Calculated properties

Pt at the Σ11 (113)[1-10] symmetric tilt grain boundary in fcc Cu, one solute atom per 0.85 nm²
functional: r²SCAN
remark: not checked against measurements
segregation energy to the free surface, referenced to a substitutional solute in bulk Cu, without solute migration to another surface site after cleavage (negative favours segregation): 0.16 eV

Ar-doped Cu(111)/bcc Ta(110) coincidence interface, solute coverage 1 atom per 0.78 nm², 14:10 coincidence cell, 10.2° rotation, Ta strained 3.1% and -2.7%
functional: r²SCAN
remark: not checked against measurements; an idealized interface, with no sites tried inside the Ta; the conductor would break within itself first
E_seg^FS, solute from a bulk substitutional site in Cu to the Cu fracture surface (negative = binding): -6.03 eV